First-principles data

We ran WC on a (0 0 1)-oriented surface of Pd₄LaGe₂ [#136] (5.9-Å-thick slab) and found that its near-Fermi-level density of states (DOS, window half-width ≈ 0.2 eV) is 0.816 states/eV per atom.
When a (101̄0)-oriented surface of Ag₂PtMg₆ [#164] (4.1-Å-thick slab) is calculated with r2SCAN+SOC (remark: doubtful), the near-Fermi-level density of states (DOS, window half-width ≈ 0.2 eV) is 0.363 states/eV per atom.
When the (10-10) surface of La3CSb [P63/mmc] (18.1 Å film) is calculated with HISS, the near-Fermi-level density of states (DOS, window half-width ≈ 0.2 eV) is 0.833 states/eV per atom.
When a (101̄0)-oriented surface of In₃Rh₂La₃ [#189] (19.8-Å-thick slab) is calculated with DFT (r2SCAN), the near-Fermi-level density of states (DOS, window half-width ≈ 0.2 eV) is 0.635 states/eV per atom.
When a slab cut parallel to the (101) plane of BiLu₂O₂ (~7 Å thick, indexed on the ordered crystal's axes, outermost Lu replaced by Sc) is calculated with DFT (PBEsol), the near-Fermi-level density of states (DOS, window half-width ≈ 0.2 eV) is 0.222 states/eV per atom.
We ran DFT (r2SCAN) on the (110) surface of RuCuAl2 [Fm-3m] (8.4 Å film) and found that its near-Fermi-level density of states (DOS, window half-width ≈ 0.2 eV) is 0.393 states/eV per atom.
When a (1 0 0)-oriented surface of SnPt₂ [#139] (9.8-Å-thick slab) is calculated with DFT (r2SCAN), the near-Fermi-level density of states (DOS, window half-width ≈ 0.2 eV) is 0.424 states/eV per atom.
When the (100) surface of Pd6CuAl2 [Fmmm] (6.0 Å film) is calculated with hybrid DFT (HSE06) (remark: doubtful), the near-Fermi-level density of states (DOS, window half-width ≈ 0.2 eV) is 0.274 states/eV per atom.
We ran hybrid DFT (HSE06) on a (0 1 0)-oriented surface of IrTi₃ [#71] (6.6-Å-thick slab) and found that its near-Fermi-level density of states (DOS, window half-width ≈ 0.2 eV) is 0.853 states/eV per atom.
We ran DFT (r2SCAN) on a (0 0 1)-oriented surface of Sc₂SbS [#62] (19.6-Å-thick slab) and found that its near-Fermi-level density of states (DOS, window half-width ≈ 0.2 eV) is 0.683 states/eV per atom.
When a (1 1 0)-oriented surface of CoRuHfSc [#99] (8.9-Å-thick slab) is calculated with hybrid DFT (HSE06), the near-Fermi-level density of states (DOS, window half-width ≈ 0.2 eV) is 0.392 states/eV per atom, the spin polarization P close to the Fermi level is -17.67 % and the largest local magnetic moment (spin contribution) is 1.612 μ_B.
When VTiHf₂N₄ [#166] is calculated with hybrid DFT (HSE06), the near-Fermi-level density of states (DOS, window half-width ≈ 0.2 eV) is 0.374 states/eV per atom.